Calculated properties

N2TaTi (I4_1/amd, tetragonal), F at a vacancy trap on the N sublattice, F next to 3 Ta and 3 Ti and 12 N
functional: r2SCAN+rVV10 on rescaled r2SCAN geometries
remark: not checked against measurements; the real crystal is probably full of vacancies, unlike this ideal one
binding energy of interstitial fluorine to the vacancy excluding ZPE (positive for attraction): 3.34 eV
vacancy trap binding energy for the fluorine interstitial (attraction positive, r2SCAN ZPVE included): 3.38 eV

RuTi (Pm-3m, cubic), F at a vacancy trap on the Ti sublattice, F next to 1 Ru and 4 Ti, one Ru atom moved from its own site to a site of Ti
functional: r2SCAN+rVV10 on rescaled r2SCAN geometries
remark: not checked against measurements
binding energy of interstitial fluorine to the vacancy excluding ZPE (positive for attraction): 2.37 eV
vacancy trap binding energy for the fluorine interstitial (attraction positive, r2SCAN ZPVE included): 2.37 eV